Task: estimate the r²SCAN on HSE06 geometries result for the F–Ti complex (FO–TiHf) in ferroelectric orthorhombic HfO2 (charge 0, spin 1/2, on the O site with 3 Hf at a mean 2.10 Å, about C1 symmetry, nucleus: Hf with 7 O at 2.04 to 2.23 Å, 3.33 Å from the atom with the most spin) (remark: hardly checked against measurements for such a metal; the electron may be partly the host's own; the isotropic part lacks core polarization).
Answer: isotropic ¹⁷⁷Hf hyperfine coupling a 11.1 MHz and axial ¹⁷⁷Hf hyperfine coupling b (A∥ = a + 2b) -0.25 MHz